DFT results

With DD-PBE0 on HSE06 geometries, we obtain for the point defect Mn_Si in zincblende Si0.5Ge0.5 (#216) (an ordered alloy, charge -2, spin 5/2, about Td symmetry, nucleus: Ge with 3 Si at 2.37 Å and 1 Mn at 2.46 Å, 2.46 Å from the atom with the most spin, mean of 4 alike) (remark: the isotropic part lacks core polarization) an a_iso(⁷³Ge) of 4.45 MHz and a ⁷³Ge axial hyperfine parameter b (defined by A∥ = a + 2b) of -0.06 MHz.

With HSE06, we obtain for the point defect Ag_Ge in alpha-Ge (at the measured lattice, charge -2, spin 1/2, about Cs symmetry, nucleus: Ge with 3 Ge at 2.41 to 2.45 Å and 1 Ag at 2.43 Å, 3.95 Å from the atom with the most spin, mean of 2 alike) (remark: probably depends on the cell's size; sensitive to the k-mesh; the isotropic part lacks core polarization) an a_iso(⁷³Ge) of -21.3 MHz and a ⁷³Ge axial hyperfine parameter b (defined by A∥ = a + 2b) of -2.77 MHz.